AlMe3 adsorbed on AlN(10-10), with one F on each top Al and one H on each top N, coverage 1.08 per nm², intact by rev-vdW-DF2//r2SCAN+rVV10 (remark: not checked against measurements; counts from the monomer, though the vapour can be largely dimers) → adsorption energy (negative if bound) -0.75 eV
SiMe3Cl adsorbed on Ge(100)-(2×1), with one H on each dimer atom, coverage 0.78 per nm², intact by ωB97M-V//r2SCAN+rVV10 (remark: not checked against measurements) → adsorption energy (negative if bound) -0.44 eV
AlEt3 adsorbed on bare Si0.5Ge0.5(100), with buckled dimers (p(2×2)), associative (non-dissociative) adsorption at 0.82 nm⁻² by HSE06-D3//r2SCAN+rVV10 (remark: the same calculation in r2SCAN+rVV10 missed its lab check; one random arrangement of the alloy; counts from the monomer, though the vapour can be largely dimers; at best metastable, as a reacted form is lower in r2SCAN+rVV10) → adsorption energy (negative if bound) -1.47 eV
TiF4 adsorbed on fluorinated monoclinic HfO2(-111), with 18.3 F per nm², coverage 0.76 per nm², intact by HSE06-D3//r2SCAN+rVV10 (remark: not checked against measurements; the surface is metastable, as it has a lower form; a bond of the surface opens) → adsorption energy (negative if bound) -1.01 eV
CoCp2 adsorbed on TiN(111), with a full layer of NH in the places of the next N, coverage 1.08 per nm², intact by rev-vdW-DF2 (remark: not checked against measurements; an idealized termination) → adsorption energy (negative if bound) -0.48 eV
MeOH adsorbed on bare β-Mo2N(001), associative (non-dissociative) adsorption at 0.69 nm⁻² by vdW-DF2 (remark: the same calculation in r2SCAN+rVV10 missed its lab check; the surface is metastable, as it has a lower form) → adsorption energy (negative if bound) -0.85 eV
HCOOH adsorbed on amorphous Al2O3 with 7.2 F per nm², coverage 0.90 per nm², intact by r2SCAN+rVV10 (remark: not checked against measurements; one small patch, and a learned potential made the glass; the surface is metastable, as it has a lower form) → adsorption energy (negative if bound) -1.76 eV
AlMe3 adsorbed on α-cristobalite SiO2(101) with 2.4 OSiMe3 and 2.4 OH per nm², coverage 0.61 per nm², intact by RPA+rSE@PBEsol//r2SCAN+rVV10 (remark: not checked against measurements; distant slab atoms move, so it may depend on the cell's size; one of several forms of this termination; counts from the monomer, though the vapour can be largely dimers) → adsorption energy (negative if bound) -0.92 eV